Simulation summary

Ag6CdTe4 (space group I-42m) was studied in r²SCAN+rVV10, where its formation energy equals -0.12 eV per atom.
Within r²SCAN+U, CeLa<sub>2</sub>K<sub>3</sub>O<sub>6</sub> (space group C2/m) is found to have a formation energy of -2.95 eV per atom.
YFe6Sn6 (space group Immm) was studied in r2SCAN, where its formation energy equals -0.08 eV per atom.
Within r²SCAN+rVV10, ScCmCl<sub>6</sub> (space group C2) is found to have a formation energy of -2.51 eV per atom.
RbScW2O8 (space group P-3m1) was studied in r2SCAN, where its formation energy equals -2.69 eV per atom.
Within r²SCAN+rVV10, InPd<sub>2</sub>Te<sub>3</sub> (space group P-3m1) is found to have a formation energy of -0.41 eV per atom.
MnBa<sub>2</sub>I<sub>6</sub> (space group P2<sub>1</sub>/c) was studied in r²SCAN+U+rVV10, where its formation energy equals -1.68 eV per atom.
Within r2SCAN, NiCo<sub>2</sub>Si<sub>2</sub> (space group P4/mbm) is found to have a formation energy of -0.34 eV per atom.
Sr2LaPaP4 (space group P2/m) was studied in r²SCAN+rVV10, where its formation energy equals -1.52 eV per atom.
AlB2-type CaSi<sub>2</sub> was studied in r2SCAN, where its formation energy equals -0.34 eV per atom. Experiment gives CaSi2 (R-3m) a formation enthalpy of -151.04 kJ/mol.
Within r2SCAN, ErPdP (space group Pnma) is found to have a formation energy of -1.40 eV per atom.
AlHfFe<sub>2</sub> (space group P4/mmm) was studied in r2SCAN, where its formation energy equals -0.17 eV per atom.
CdCu<sub>2</sub>F<sub>8</sub> (space group I422) was studied in r2SCAN, where its formation energy equals -1.80 eV per atom.
Within r²SCAN+U, PuYO<sub>4</sub> (space group P4/mmm) is found to have a formation energy of -3.49 eV per atom.
SnNa<sub>4</sub>Ge<sub>2</sub>S<sub>6</sub> (space group C2) was studied in r2SCAN, where its formation energy equals -0.95 eV per atom.
Rb2Pt3S4 (space group Fmmm) was studied in r²SCAN+rVV10, where its formation energy equals -0.83 eV per atom.
Within r²SCAN+rVV10, Sn<sub>3</sub>Te<sub>2</sub>Se (space group C2/c) is found to have a formation energy of -0.32 eV per atom.
MgZr2Pt2 (space group P4/mbm) was studied in r2SCAN, where its formation energy equals -0.98 eV per atom.
HfCr<sub>3</sub>Cu<sub>2</sub>S<sub>8</sub> (space group Pmna) was studied in r2SCAN, where its formation energy equals -1.07 eV per atom.
Within r2SCAN, Ga<sub>3</sub>Mo<sub>2</sub>Ti<sub>4</sub>C<sub>3</sub> (space group C2/c) is found to have a formation energy of -0.68 eV per atom.
Tl3Nd2DySe6 (space group C2/m) was studied in r²SCAN+rVV10, where its formation energy equals -1.59 eV per atom.
Within r2SCAN, Ru<sub>2</sub>NbZr<sub>3</sub> (space group P4/mmm) is found to have a formation energy of -0.43 eV per atom.
Within r²SCAN+rVV10, NpTl<sub>2</sub>Cs<sub>3</sub>Cl<sub>9</sub> (space group P-3m1) is found to have a formation energy of -1.99 eV per atom.
C<sub>10</sub>H<sub>11</sub>NOS (space group P-1) was studied in r²SCAN+rVV10, where its formation energy equals -0.14 eV per atom.
BiCsI₆In₂ (space group R3) was studied in r²SCAN+rVV10, where its formation energy equals -0.71 eV per atom.
SnCrMgLaO<sub>6</sub> (space group Pc) was studied in r²SCAN+U, where its formation energy equals -2.69 eV per atom.
Within r²SCAN+rVV10, C6H7ClIN (space group Pca21) is found to have a formation energy of -0.14 eV per atom.
Al<sub>10</sub>Ru<sub>2</sub>Hf (space group Cmcm) was studied in r2SCAN, where its formation energy equals -0.48 eV per atom.
Ra2PoSe2 (space group I4/mmm) was studied in r²SCAN+rVV10, where its formation energy equals -1.77 eV per atom.
Within r2SCAN, TaMoCo6 (space group P-6m2) is found to have a formation energy of 0.01 eV per atom.
C<sub>18</sub>H<sub>18</sub>INOS (space group P-1) was studied in r²SCAN+rVV10, where its formation energy equals -0.07 eV per atom.
NiTmO<sub>3</sub> perovskite (space group P2<sub>1</sub>/c) was studied in r²SCAN+U, where its formation energy equals -2.58 eV per atom.